Formula  Space group  System  Functional  Remark  Result
Ba2ZnSeO6  #225  -  HSEsol  doubtful  directionally averaged hole effective mass (harmonic mean) 1.409 m_0
half-Heusler TiPtGe  F-43m  +1.5% uniaxial strain along [110]  rSCAN  -  directionally averaged hole effective mass (harmonic mean) 0.626 m_0; energy relative to the unstrained structure 2.133 meV per atom; σ_uniaxial (tensile > 0) 2.799 GPa
MgIn2HfO6  #148  -1.5% [1-100] uniaxial strain, lateral dimensions fixed  DFT (PBEsol)  doubtful  directionally averaged hole effective mass (harmonic mean) 1.590 m_0
In2Ga3P5  Cm  +1.2% uniaxial strain along [010]  DFT (PBEsol)  -  directionally averaged hole effective mass (harmonic mean) 0.176 m_0; energy relative to the unstrained structure 1.034 meV per atom; σ_uniaxial (tensile > 0) 1.308 GPa
C12H8AgN5O3  #5  -  r2SCAN+rVV10  -  directionally averaged hole effective mass (harmonic mean) 3.870 m_0
C2H4N2O2  #14  P = 6 GPa  rVV10  doubtful  directionally averaged hole effective mass (harmonic mean) 2.507 m_0
SnZrO3  #38  (010) biaxial strain, ε = +0.5%  GLLB-SC  -  directionally averaged hole effective mass (harmonic mean) 0.697 m_0
LuGaB2O6  #148  +3% biaxial strain parallel to (0001), zero out-of-plane strain  DFT (r2SCAN)  -  directionally averaged hole effective mass (harmonic mean) 2.081 m_0; energy relative to the unstrained structure 25.26 meV per atom; average in-plane stress (σ_xx + σ_yy)/2 (tensile > 0) 13.49 GPa